Compound, Symmetry, Case, Method, Summed spin population Σρ(C) [electrons], Summed spin population Σρ(Si) [electrons], Summed spin population Σρ(Zn) [electrons]
4H-SiC, P63mc, "Zn on Si's site, 4H polytype, charge +1, spin 3/2, on the hexagonal site of Si, about C3v symmetry", r2SCAN on HSE06 geometries, 2.69, 0.10, 0.21